Simulation summary

PBEsol ΔSCF on r2SCAN+rVV10 geometries run on clean monoclinic HfO2(001) surface, F atom (bonded to 2 Hf of the surface) of reacted MoF6 (split into F4Mo (on Hf and O) and 2 × F (on Hf)), 0.95 nm⁻² coverage (remark: not checked against measurements; the surface is metastable, as it has a lower form; other products may be lower) finished: F 1s binding energy minus that of F bonded to Mo in gaseous MoF6 = -2.84 eV
rev-vdW-DF2 run on bare Pt(111) surface, ordered monolayer of the amine C4H11N (R-NH2 → RNH2*, R = butyl) (remark: not checked against measurements; a small difference, which magnifies errors) finished: incremental reaction energy per added molecule (3.75 → 4.28 nm⁻², negative if exothermic) = -0.7 eV, incremental reaction energy per added molecule (4.28 → 5.00 nm⁻², negative if exothermic) = -0.9 eV
HISS run on an O vacancy near the interface of amorphous SiO2 on β-Ga2O3(-201), 3.0 Å into the amorphous SiO2 from interface 1, at a site bonded to 2 Si, Fermi level at the VBM of β-Ga2O3, against O2 molecules (remark: one site in one model; not checked against measurements) finished: formation energy for a defect charge of +1 = 3.60 eV, formation energy for a defect charge of 0 = 5.80 eV
r2SCAN ΔSCF on r2SCAN+rVV10 geometries run on clean monoclinic ZrO2(-111) surface, N atom (in C4H12HfN2; bonded to 2 C and Hf, and to Zr of the surface; one of 2 alike) of the adsorbed product of the step Hf(NMe2)3* → Hf(NMe2)2* + NMe2* (earlier: Hf(NMe2)4 dissociates at its bond to NMe2), 0.75 nm⁻² coverage (remark: its lab check passed, but had no case like this; the product may have lower forms) finished: EB(N 1s) (adsorbate-free surface E_vac = 0, calibrated to one experimental line) = 403.35 eV
r2SCAN + one-dimensional multiphonon theory with HSE06 coupling run on zinc-blende AsGa, Bi-on-Ga substitution (Bi(Ga)), net magnetization 0 μB (q = +2), 1 μB (q = +1) (remark: other routes probably dominate; depends on where the coupling is taken; such values missed their lab check badly, and real capture can be far faster) finished: σp (direct multiphonon, 300 K, q = +1) = 8.2e-19 cm²
rev-vdW-DF2//r2SCAN+rVV10 run on clean InAs (111)B substrate with the (2×2) surface structure, reaction PH2C(CH3)3(g) → PHC(CH3)3* + H* (dissociative adsorption) at two atoms of one trimer (bare As and bare As), lateral cell area of 1.92 nm² (remark: r2SCAN+rVV10 missed its lab check on barriers; a lower path may exist) finished: surface reaction barrier from the adsorbed reactant, E_act = 1.31 eV, transition state energy with respect to the isolated reactants = 0.93 eV, reverse activation energy = 1.15 eV, ΔE‡_overall, largest rise from any state to a subsequent one = 1.31 eV
HSE run on w-AlN, C–Be defect pair (C(N)–Be(Al)), charge +1, spin 1/2, about Cs symmetry, nucleus: Al with 4 N at 1.88 to 1.90 Å, 4.93 Å from the atom with the most spin, mean of 2 alike (remark: this charge is never the stable one) finished: ²⁷Al CQ = 1.93 MHz, asymmetry parameter η = 0.80, Voronoi spin population of the atom = 0.004 electrons, Ns↑ − Ns↓ in the atom's PAW sphere = 0.001 electrons, local p-channel spin population (PAW-sphere projection) = 0.002 electrons, integrated d spin density inside the atomic PAW sphere = 0.001 electrons
LAK on r2SCAN geometries run on V-doped ZnO (P63mc, 6.25% of Zn sites substituted, 2.6×10²¹ cm⁻³), periodically repeated neutral dopants, lattice constants fixed at the undoped r2SCAN values, no SOC (remark: not checked against measurements; the Fermi level is uncertain) finished: Fermi level position with respect to the conduction band edge (EF − Ec) = 1.606 eV
ωB97M-V//ωB97X-D3(BJ) run on the gas-phase dissociation MgCp(OtBu)⁺ → Mg(OtBu) + Cp⁺ (remark: not checked against measurements) finished: ΔE of dissociation at 0 K = 3.54 eV
rev-vdW-DF2 run on Ti(N(CH3)2)Cl adsorbed on Si/Ti-terminated Ti5Si3(0001) (remark: the program warned about an electronic state) finished: Bader charge on the adsorbate (net) = 0.02 e, work function change upon adsorption at one adsorbate per 1.44 nm² = -0.45 eV, highest harmonic vibrational frequency of the adsorbate = 3024 1/cm
dielectric-dependent range-separated hybrid r2SCAN run on N-site Hf substitutional in a freestanding hexagonal BN sheet (remark: the conduction band edge is a weakly bound state; a charge is only barely stable; such values missed their lab check) finished: (+2/+1) level's depth below the conduction band minimum = 7.63 eV
HISS run on diamond cubic Si (Fd-3m), Bi on Si's site next to interstitial C, net spin 1 μB at charge 0 and 0 μB at charge -1 (remark: such values missed their lab check) finished: Franck–Condon shift dFC in charge state 0, from the geometry of charge state -1 = 0.12 eV, Huang–Rhys S of the final charge state 0 after a vertical transition at the geometry of charge state -1 = 4.0, 1D effective phonon energy ħΩ, charge 0, 0/-1 CCD = 31 meV, Franck–Condon shift dFC in charge state -1, from the geometry of charge state 0 = 0.12 eV, Huang–Rhys S of the final charge state -1 after a vertical transition at the geometry of charge state 0 = 3.9, 1D effective phonon energy ħΩ, charge -1, 0/-1 CCD = 31 meV
PBE0-D3(BJ)/SMD//B3LYP-D4 run on rupture of the Si–N bond of Si(OH)F2-NHSiH3 (a molecular model of silicon nitride) by the HF2⁻ anion together with the NH4⁺ cation in water, associative alternative to the most favorable pathway found, 1 M etchant as a preformed complex, 3 added explicit waters (remark: this method missed its lab check; ωB97M-V's Si-N barriers are far below those from measured etch rates) finished: Gibbs free energy barrier at 25 °C (largest rise from the reactants or any preceding minimum) = 33.7 kJ mol⁻¹
harmonic transition-state theory on optB88-vdW//rev-vdW-DF2 run on the reaction SiH2Cl2* → SiH2Cl* + Cl* on Si-terminated CoSi2(111) precovered with 4.0 (Cp) per nm², 1.49 nm² cell (remark: the same calculation in rev-vdW-DF2 missed its lab check on clean surfaces' barriers; the layer has a lower arrangement that the search missed; the barrier may be too low, as DFT didn't follow the whole path) finished: log10(kf/s⁻¹) at 200 °C = -4.9, log10(kf/s⁻¹) at 300 °C = -1.8, log10(kf/s⁻¹) at 400 °C = 0.4, log10 of the reactive sticking probability at 300 °C, assuming no blocking by the layer = -12.8
optB86b-vdW on r2SCAN geometries run on WC (P-6m2), Ir migration by the interstitial mechanism (remark: not checked against measurements) finished: activation energy for migration within the (001) plane = 0.69 eV, upper limit on the migration energy for diffusion in all three dimensions = 3.58 eV, highest saddle-point energy along the Ir diffusion path relative to bulk Ir = 12.25 eV
r2SCAN on HSE06 geometries run on 3C-CSi, Mg-on-Si substitution (Mg(Si)), 3C polytype, charge +1, spin 3/2, about Td symmetry, nucleus: C with 4 Si at 1.88 to 1.89 Å, 5.97 Å from the atom with the most spin, mean of 12 alike (remark: in a test radical the isotropic part was over 25% off the all-electron value) finished: ¹³C Fermi contact term a = 0.87 MHz, ¹³C anisotropic hyperfine parameter b (A∥ = a + 2b) = 0.51 MHz